First-principles data

We ran revPBE on NaLiTiMoO6 [R3] (remark: doubtful: it includes the strain energy of another functional's geometry) and found that its E_form is -2.15 eV per atom. When an ultrathin sheet of HgGeCl6 is calculated with PBE+D3 (remark: doubtful: it includes the strain energy of another functional's geometry), the E_form is -0.70 eV per atom. We ran PBE on the (110) face of Ge-IV (5.0 Å thick hydrogen-passivated film) and found that its z_max − z_min of the non-H nuclei in the slab is 4.773 Å and its shortest distance between non-H atoms is 2.434 Å. We ran PBE on MgZnSnO4 [Imma] and found that its E_form is -1.81 eV per atom. When a neutral O vacancy defect (VO) in cubic CaPt3O4 [Pm-3n] (simulation box of 32 atoms) is calculated with PBE, the density of electronic states g(E) within roughly 0.4 eV on either side of the Fermi level is 0.303 states/eV per atom. We ran PBE on the (110) surface of CrNbO4 [I41md] (4.7 Å film) and found that its net magnetic moment μ is 0.50 Bohr magnetons per atom. We ran PBEsol on tetragonal ordered Hf0.5Zr0.5Al3 [I4mm] and found that its bulk modulus B_0 is 110 GPa. We ran r²SCAN on Pt substituting for Ni (PtNi) (next to 3 In and 6 Th) in hexagonal ThNiIn [P-62m] (16.7% Pt substitution) and found that its a-axis lattice constant is 7.394 Å, its lattice parameter c is 4.139 Å, its mean distance between the dopant and its 9 nearest neighbours is 3.009 Å and its ΔV_atom/V_atom is 1.645 %. We ran PBE+D3(BJ) on an ultrathin sheet of hexagonal TiSSe [P6_3mc] (2-layer slab) and found that its cleavage energy is 0.52 J/m^2. We ran PBE on Al4As3Sb [Pm] and found that its a-axis lattice constant is 4.136 Å, its b-axis lattice constant is 8.288 Å, its lattice parameter c is 5.842 Å, its calculated density is 3.768 g/cm³, its mean nearest-neighbour distance is 2.508 Å and its mean bond length at the Sb site for 4-fold coordination is 2.646 Å. We ran LDA on the (100) surface of HfO2 [Pca21] (5.3 Å film) and found that its ionization potential (IP) is 7.63 eV. We ran PET-MAD-S 1.6 (machine-learned potential) on monoclinic Hf2ZrN2 [P2/m] and found that its G_VRH is 101.2 GPa, its aggregate Young's modulus Y (VRH) is 254.3 GPa, its ν_H is 0.256, its longitudinal sound velocity v_l (polycrystalline) is 5.251 km/s, its aggregate shear-wave velocity V_S is 3.005 km/s and its elastic Debye temperature θ_D is 411.3 K. We ran r²SCAN on Cl substituting for O (ClO) (next to 1 Al and 2 Nb) in orthorhombic AlNbO4 [Pbcn] (1/32 substitution) and found that its a-axis lattice constant is 4.538 Å, its b-axis lattice constant is 11.29 Å, its lattice parameter c is 4.812 Å, its mean distance between the dopant and its 3 nearest neighbours is 2.366 Å and its ΔV_atom/V_atom is 2.387 %. When rhombohedral BiSbSeTe2 [R3m] is calculated with PET-OMAD-S+D3(BJ) (machine-learned potential), the volume is 28.9 Å³ per atom. We ran PBEsol on the (10-10) face of δ-AuSn (d_slab = 3.8 Å) and found that its workfunction is 4.39 eV. We ran PBE on cubic ordered Cd2Sn0.5Si0.5O4 [F-43m] and found that its a-axis lattice constant is 9.083 Å. When a neutral As antisite on the Al site (AsAl) (site 3 of 3) in monoclinic ordered In0.4Al0.6As [Cm] (30-atom supercell, elemental reference states) is calculated with PBEsol (remark: doubtful), the E_form is 2.05 eV. We ran PET-OMat-S (machine-learned potential) on the (10-10) face of hexagonal ordered ZnS0.5Se0.5 [P6_3mc] (d_slab = 13.4 Å) and found that its surface energy per unit area is 0.40 J/m^2. Experiment gives undoped Si3N4 (amorphous) a band gap of 5.0 eV (stoichiometric). We ran HSE06@PBE on Ge substituting for Si in willemite-II Si3N4 [I-43d] (1 in 12) and found that its calculated largest energy gap near the Fermi level is 5.278 eV and its calculated occupied-unoccupied gap is 5.278 eV. We ran PBEsol on a neutral W vacancy defect (VW) (site 2 of 2) in trigonal Ru2WN3 [P3m1] (48-atom supercell, elemental reference states) and found that its E_form is 2.18 eV. When the (010) face of monoclinic Ge3SSeTe [Cm] (d_slab = 6.0 Å) is calculated with PBEsol, the ionization potential (IP) is 5.07 eV. We ran PBEsol on the (001) face of orthorhombic PtCu4 [Immm] (d_slab = 6.5 Å) and found that its mean nearest-neighbour distance is 2.490 Å, its film thickness measured between the outermost atomic centers is 5.102 Å and its separation of the closest pair of atoms is 2.475 Å. We ran r²SCAN on the (100) face of orthorhombic PtPdSi2 [Pmn2_1] (d_slab = 7.2 Å) (remark: doubtful: it includes the strain energy of another functional's geometry) and found that its surface energy per unit area is 1.52 J/m^2. When the (10-11) face of mitrofanovite Pt3Te4 [R-3m] (d_slab = 10.4 Å) is calculated with PET-OMat-S (machine-learned potential), the surface energy per unit area is 0.64 J/m^2.